Computed values

## HfTi2V2N5 (110) (No. 139), 8.5 Å thick film
DFT (r2SCAN) results
theoretical band gap: 0.00 eV

## Au6Ag2In (No. 12)
HSE12s results
theoretical band gap: 0.00 eV

## NaRaIrH6 (110) (No. 216), 11.2 Å thick film
HISS+SOC results
theoretical band gap: 4.31 eV

## SrLa5Ag6 (010) (No. 65), 8.0 Å thick film
hybrid DFT (HSE06) results
theoretical band gap: 0.00 eV

## CoCuAl (P21/m), (100) surface, 3.8 Å film
HSE03 results
theoretical band gap: 0.00 eV

## rock-salt ThC (Fm-3m), (001) surface, 5.3 Å film
hybrid DFT (HSE06) results
theoretical band gap: 0.00 eV
experiment: bulk ThC (Fm-3m): band gap 0 eV (a metal, no gap)

## HfRhCoGa (No. 216)
OFR2 results
theoretical band gap: 0.00 eV

## HfZrMoZn (No. 216)
hybrid DFT (HSE06) results
theoretical band gap: 0.00 eV

## RhBr3 (No. 12), isolated sheet, N = 3 layers
HSE06+D3 results
theoretical band gap: 2.73 eV

## Ba2PtAuAl4, (010)-oriented film, thickness t ≈ 8 Å (ordered-cell indices), Sn substitution at the outermost Al sites
HISS+SOC results
theoretical band gap: 0.00 eV

## MgSc3In2 (No. 164)
hybrid DFT (HSE06) results
theoretical band gap: 0.00 eV

## Sr5MgSn2O (Cm)
DFT (r2SCAN) results
remark: doubtful: so small a gap may close between the k-points
theoretical band gap: 0.08 eV